Simulation summary

formula & system & method & remark & result \\
\hline
amorphous In-Ga-Zn-O (In:Ga:Zn = 3:1:1) & O atom (bonded to 3 In and 1 Zn; 2.51 Å from the defect) at interstitial H (charge -1; as H on metal; nearest metals In at 1.9 Å, In at 2.0 Å, Zn at 2.7 Å, Ga at 2.9 Å and In at 3.4 Å) & r2SCAN meta-GGA & such values missed their lab check; a learned potential made the glass; usually not the lowest form at this charge & quadrupole coupling C_Q of ¹⁷O 1.02 MHz; field-gradient asymmetry η 0.47 \\
the aqueous cleavage of the Si-O bond of Si(CF3)(OH)2-OSiH3 (a cluster model of a low-k film or a silane's monolayer) by acid hydrolysis with H3O⁺ & 3 further explicit waters, etchant at 1 mol/L, associative path & r²SCAN-D4/SMD//B3LYP-D4 & this method missed its lab check; probably too high, as the hydronium must stay beside the bond & Gibbs energy of the reactant complex relative to the separated reactants (25 °C) 30.1 kJ/mol; Gibbs energy of the first transition state relative to the separated reactants (Si-O forms, 25 °C) 57.8 kJ/mol; Gibbs energy of the first intermediate relative to the separated reactants (adduct, 25 °C) 51.8 kJ/mol; Gibbs energy of the second transition state relative to the separated reactants (H transfer, 25 °C) 67.3 kJ/mol; Gibbs energy of the second intermediate relative to the separated reactants (adduct, 25 °C) 75.7 kJ/mol; Gibbs energy of the third transition state relative to the separated reactants (Si-O breaks and H transfer, 25 °C) 80.0 kJ/mol \\